DFT results

Compound	Space group	System	Method	Remark	Result
ordered HfS$_{0.5}$Se$_{1.5}$	P3m1	neutral missing Se atom (site 2 of 3), 24-atom supercell	GGA-PBEsol	doubtful: the moment doesn't fit the electron count, so bands are partly filled on this k-mesh	total magnetization of the cell 1.55 μ_B; largest on-site spin moment 0.492 μ_B
monoclinic lithium hexafluorovanadate(III)	-	neutral missing F atom (site 1 of 9), 60-atom supercell	PBEsol+SOC	-	total magnetization of the cell 13 μ_B; largest on-site spin moment 2.275 μ_B; largest single-atom μ$_{orb}$ (magnitude) 0.170 μ_B
Rb2CdPb	Cmcm	In substituting for Pb, 1 in 8	r2SCAN+rVV10	-	total magnetization of the cell 1 μ_B
Ba8AgAs5	I-4	Ge substituting for As (site 1 of 2), 10% Ge	HSE	-	total magnetization of the cell 1 μ_B
Ba3SiO5	I4/mcm	Co substituting for Si, 1 in 4	r2SCAN+rVV10	-	total magnetization of the cell 5 μ_B; largest on-site spin moment 3.008 μ_B
Br$_3$ClOs	Cc	Nb-on-Os substitution, 1 in every 6 substituted	DFT-LDA	-	total magnetization of the cell 8.948 μ_B; largest on-site spin moment 1.182 μ_B
α-MoO3	Pnma	Au substituting for Mo, 12.5% Au	DFT-LDA	-	total magnetization of the cell 1 μ_B; largest on-site spin moment 0.484 μ_B
CdMnBr4	R-3m	Ga substituting for Mn, 1 in 4	r2SCAN+rVV10	doubtful: the moment doesn't fit the electron count, so bands are partly filled on this k-mesh	total magnetization of the cell 14.23 μ_B; largest on-site spin moment 4.504 μ_B
chalcopyrite CuAlS2	I-42d	Fe substituting for Al, 1 in 8	GGA-PBEsol	-	total magnetization of the cell 5 μ_B; largest on-site spin moment 3.268 μ_B
OSr$_2$Te	Cmcm	Br-on-Te substitution, 1 in every 8 substituted	TM	doubtful	total magnetization of the cell 0.010 μ_B; largest on-site spin moment 0.000 μ_B
SiC	-	P substituting for Si in a sheet, 4.17% P	GGA-PBEsol	-	total magnetization of the cell 1 μ_B; largest on-site spin moment 0.126 μ_B
Ruddlesden-Popper F$_7$K$_3$Ni$_2$	-	neutral missing F atom (site 2 of 3), 24-atom supercell	r2SCAN+rVV10	not the ground state	total magnetization of the cell 7 μ_B; largest on-site spin moment 1.770 μ_B
MgO$_6$SSr$_2$	Fm-3m	Ag-on-Mg substitution, 1 in every 4 substituted	r²SCAN	doubtful	total magnetization of the cell 0.318 μ_B; largest on-site spin moment 0.100 μ_B
RhCoNiAl$_3$ intermetallic	P4mm	Pt-on-Rh substitution, 1 in every 4 substituted	r²SCAN	doubtful	total magnetization of the cell 3.381 μ_B
Bi$_2$O$_9$Si$_3$	P6$_3$/m	Hg-on-Bi substitution, 1 in every 4 substituted	r²SCAN	-	total magnetization of the cell 0.998 μ_B; largest on-site spin moment 0.147 μ_B
TiPt2Se3Te3	P3m1	Cl substituting for Te (site 3 of 3), 1 in 12	HSE06+D3(BJ)	-	total magnetization of the cell 1.385 μ_B; largest on-site spin moment 0.433 μ_B
barium uranium nickel oxide (Ba$_2$UNiO$_6$)	Fm-3m	neutral Li interstitial, 40-atom supercell	GGA-PBEsol	-	total magnetization of the cell 9 μ_B; largest on-site spin moment 1.461 μ_B
Hf$_3$S$_6$Se$_2$Zr	P3m1	neutral missing S atom (site 5 of 6), 36-atom supercell	r2SCAN+D3(BJ)	doubtful	total magnetization of the cell 0.144 μ_B; largest on-site spin moment 0.013 μ_B
ordered Hg$_{0.5}$Zn$_{0.5}$O	I-42d	Ag-on-Hg substitution, 1 in every 8 substituted	GGA-PBEsol	-	total magnetization of the cell 0.958 μ_B; largest on-site spin moment 0.265 μ_B
Nb2VPt	P42/mmc	Hf substituting for V, 1 in 8	GGA-PBEsol	doubtful: the cells may be in different spin or electronic states, so their differences needn't come from the stated change	total magnetization of the cell 0.680 μ_B
NpOSe	P4/nmm	S-on-Se substitution, 1 in every 8 substituted	GGA-PBEsol	-	total magnetization of the cell 24 μ_B; largest on-site spin moment 2.709 μ_B
Br$_2$I$_4$Sn$_3$	P-3m1	Se-on-Br substitution, dopant: Se, 12.5%	BEEF-vdW	doubtful	total magnetization of the cell 0.908 μ_B
potassium tribromide (KBr$_3$)	R-3m	Te-on-Br substitution (2-fold site), 1 in every 24 substituted	GGA-PBEsol	-	total magnetization of the cell 1 μ_B; largest on-site spin moment 0.481 μ_B
AlAs$_4$B$_2$Ga	Amm2	Hg-on-Ga substitution, 1 in every 4 substituted	r²SCAN	doubtful	total magnetization of the cell 0.220 μ_B; largest on-site spin moment 0.036 μ_B